Within ωB97M-V/SMD//B3LYP-D4 with 12 explicit outer waters plus a DLPNO-CCSD(T) correction found without them, the aqueous equilibrium [NbO(OH)3(H2O)2] + NH2OH ⇌ [NbO(NH2OH)(OH)3(H2O)] + H2O (ligand, in any protonation state: hydroxylamine) (remark: not checked against measurements, and ωB97M-V/SMD's mean absolute error on binding constants is 1.8 log units) is found to have a logarithm of the equilibrium constant (log_10 K) at 25 °C of 4.3.
Within rev-vdW-DF2, Al/Ir-terminated IrAl(110) with adsorbed AlCl4 is found to have a sum of net atomic Bader charges over the adsorbate of -0.62 e, a work function change upon adsorption at one adsorbate per 1.02 nm² of 0.36 eV and a highest-frequency harmonic mode of the adsorbate of 560 cm-1.
Within r2SCAN+rVV10//rev-vdW-DF2, CHCHCHCC on Al-terminated RuAl(100) (remark: the same calculation in rev-vdW-DF2 missed its lab check) is found to have a reaction energy of formation from gaseous CH4 and gaseous H2 of 7.90 eV.
Within optB88-vdW//rev-vdW-DF2, WCl5 adsorbed on W(110) (remark: the same calculation in rev-vdW-DF2 missed its lab check on binding energies; some starts fell apart, so it may be short-lived) is found to have a Gibbs adsorption energy within the harmonic approximation at 200 °C and 10 Pa of -4.10 eV, a Gibbs adsorption energy within the harmonic approximation at 300 °C and 10 Pa of -3.81 eV and a Gibbs adsorption energy within the harmonic approximation at 400 °C and 10 Pa of -3.52 eV.